Computed values

With DFT-r2SCAN, we obtain for RbAlSiO4 in Pna21 an electron DOS effective mass of 0.47 mₑ, an effective conduction band density of states (300 K) of 8e+18 per cm³, an energy difference between the first and second conduction bands of 1.77 eV, a hole eff. mass of 3.9 mₑ, a hole DOS mass mdh of 5.3 mₑ and a hole effective density of states (Nv) at room temperature of 3e+20 per cm³.

Calculations on BaCo3(P2O7)2 in P2_1/c with DFT-HSE06 yield a largest absolute integrated magnetization in any Co atomic sphere of 2.66 μB.

Calculations on La2Co3IrAs4 in P-4m2 with DFT-r2SCAN yield a DOS at EF with SOC of 0.48 per eV per atom.

Calculations on AgGaGeSe4 in I-4 with r2SCAN+rVV10 yield a computed hydrostatic deformation potential of the lowest direct gap (dE/d ln V) of -0.69 eV and a bulk modulus of 39.2 GPa.